DFT results

Calculations on the reaction Ru(PhEt)* + O* → Ru* + cyclo[C(CH2CH3)CH(O)CHCHCHCH]* on Ru(10-15) (PhEt: ethylbenzene) with optB88-vdW//rev-vdW-DF2 (remark: the same calculation in rev-vdW-DF2 missed its lab check; the barrier may be too low, as DFT didn't follow the whole path; a much lower path may exist; only an estimate, as no saddle converged) yield an activation barrier from reactants adsorbed at infinite separation of 2.88 eV.